Computed values

amorphous In-Zn-O with In:Zn = 1:2, Zn atom (bonded to 4 O at 1.90 to 2.06 Å) (the lower in coupling of 2 such), pristine, quenched model 5 by HSE06 on r2SCAN geometries (remark: such values missed their lab check; a learned potential made the glass) -> quadrupole coupling C_Q of ⁶⁷Zn 18.7 MHz
single Sr atom on freestanding monolayer 1H-MoS2 with a top-and-bottom S pair both substituted by O by HSE06+rVV10 on r2SCAN+rVV10 geometries (remark: not checked against measurements; may not be converged; assumes that the spin changes freely) -> barrier to pass through the sheet from where it lands 6.67 eV
amorphous In2O3 (a-In2O3), O atom (bonded to 4 In; 2.81 Å from the defect) at an O vacancy (charge +2; the missing O was bonded to 3 In; nearest metals In at 2.1 Å, In at 2.2 Å, In at 2.5 Å, In at 3.4 Å and In at 3.8 Å) by DFT-r2SCAN (remark: such values missed their lab check; a learned potential made the glass) -> quadrupole coupling C_Q of ¹⁷O 2.31 MHz, field-gradient asymmetry η 0.06
(101) face of alpha-cristobalite SiO2 carrying 4.9 hydroxyls per square nanometre as single silanols, Cl atom (in ClSb; bonded to Sb; accepting an H bond from O) of the adsorbed product of the step O-SbCl2* + H → O-SbCl* + HCl (earlier: SbCl3 binds at O-H and loses Cl as HCl), 0.61 nm⁻² coverage by r2SCAN on r2SCAN+rVV10 geometries (remark: the product may have lower forms; less sure, as electrons probably drifted into a level that the hole pulls down) -> Bader charge of Cl (with the core hole, counting its charge) 0.07 e, adsorbate's gain of Bader electrons with the core hole (which overstates the charge transfer) 0.17
InAlP2 (P-4m2) with Ge on 12.5% of the In sites (1.4×10²¹ cm⁻³), ordered alloy, periodic array of neutral dopants, at the undoped r2SCAN lattice, no spin-orbit coupling by TASK on r2SCAN geometries (remark: not checked against measurements) -> energy of the conduction valley at 0.21 of the way from Γ to Z relative to the band edge (undoped host) 0.113 eV, energy of the conduction valley at R relative to the band edge (undoped host) 0.117 eV
boundary diffusion of Ti along the commensurate (coincidence) Rh(111)/3C-SiC(111) interface, Si termination, 4:3 heterointerface supercell, azimuthal angle 30°, misfit strain of 0.7% and 0.7% accommodated in SiC by DFT-PBEsol (remark: the same calculation in r2SCAN missed its lab check; an idealized interface) -> activation energy including any defect formation (along [-101]) 3.46 eV, activation energy including any defect formation (along [1-21]) 3.46 eV, activation energy in the easiest direction minus the bulk's -0.62 eV, activation energy in the easiest direction minus the bulk's, plus the segregation energy -0.74 eV
molybdenum (Mo) [Im-3m], ordered alloy with In on 1 of 16 Mo sites, Mo15In (Pm-3m), neutral cell by DFT-PBEsol -> mean lattice constant a (of the host's cell) 3.148 Å
cubic BN (F-43m) containing 5.3×10²¹ cm⁻³ substitutional C on B sites (6.25% site fraction), neutral dopant in a 3m configuration, repeated periodically, cell clamped at the dopant-free r2SCAN lattice, SO coupling ignored by DFT-r2SCAN (remark: not checked against measurements; one dopant per cell can't show mixed charge states) -> number of free carriers per dopant in the host's bands 0.00
In dissolved interstitially in a-SiCN:H with 21% H, energetically preferred site of each cell, arithmetic mean over cells by DFT-r2SCAN (remark: not checked against measurements; the glass is a bond-switching model; the guest binds to a flaw of the glass in some cells) -> transition level above valence band (+3/+1) 0.17 eV
zircon-type hafnium(IV) silicate, N_{O}–B_{Si}, charge -1, spin 1/2, about Cs symmetry, nucleus: O with 1 Si at 1.62 Å and 2 Hf at 2.11 to 2.25 Å, 2.86 Å from the atom with the most spin, mean of 2 alike by PBEsol on HSE06 geometries (remark: the sign means little, as η is near 1) -> quadrupole coupling eQVzz/h of ¹⁷O -2.66 MHz
elemental silicon-I, Sn_{Si}–Se_{Si}, lowest formation energy configuration for each q by DFT-HSE06 -> change in formation energy at a hydrostatic volume change of -1.5% (charge 0) 135 meV, change in formation energy at a hydrostatic volume change of +1.5% (charge 0) -135 meV, change in formation energy at -2% biaxial strain in the (001) plane in the most favourable orientation (charge 0) 164 meV, change in formation energy at +2% biaxial strain in the (001) plane in the most favourable orientation (charge 0) -293 meV, change in formation energy at -1% strain under uniaxial stress along [110] in the most favourable orientation (charge 0) 28 meV, change in formation energy at +1% strain under uniaxial stress along [110] in the most favourable orientation (charge 0) -87 meV
amorphous Ga-Zn-O with Ga:Zn = 2:1, O atom (bonded to 3 Ga at 1.80 to 2.07 Å), pristine, quenched model 5 by HSE06 on r2SCAN geometries (remark: such values missed their lab check; a learned potential made the glass; the sign means little, as η is near 1) -> quadrupole coupling C_Q of ¹⁷O 6.00 MHz
beta-gallium sesquioxide, Ge_{Ga}–C_{O}, charge 0, spin 1/2, on the Ga site with 4 O at a mean 1.84 Å and the O site with 3 Ga at a mean 1.87 Å, about C1 symmetry, nucleus: Ge with 3 O at 1.79 to 1.81 Å and 1 C at 1.83 Å, part of the defect, 1.83 Å from the atom with the most spin by r2SCAN on HSE06 geometries (remark: the isotropic part lacks core polarization) -> isotropic ⁷³Ge hyperfine coupling a 28.2 MHz, axial ⁷³Ge hyperfine coupling b (A∥ = a + 2b) -1.40 MHz
gas-phase proton-transfer reaction TiCl4 + CH3SH → Ti(CH3S)Cl3 + HCl by r2SCAN-D4//ωB97X-D3(BJ) (remark: the same calculation in ωB97M-V missed its lab check on activation energies) -> activation enthalpy at 298 K (from separated reactants, singlet path) 57.3 kJ/mol
ordered Hf0.5Zr0.5O2 [Pc], H_{i}–Ti_{Hf}, polar orthorhombic phase, Hf and Zr in alternate (001) planes, charge -2, spin 1/2, about C1 symmetry, nucleus: Hf with 1 H at 1.98 Å and 7 O at 2.06 to 2.49 Å, 3.61 Å from the atom with the most spin by r2SCAN on HSE06 geometries -> net spin on the atom (in its Voronoi cell) 0.002 electrons
the reaction cyclo[CH2CH2CH2CH2CH]* → cyclo[CH2CH2CH2CHCH]* + H* on Al/Ru-terminated RuAl(110) by harmonic transition-state theory on RPBE//rev-vdW-DF2 -> log10 of the forward rate constant in s⁻¹ (200 °C) 12.8, log10 of the forward rate constant in s⁻¹ (300 °C) 12.9, log10 of the forward rate constant in s⁻¹ (400 °C) 13.0, log10 of the backward rate constant in s⁻¹ (300 °C, per site at unit coverages) 8.4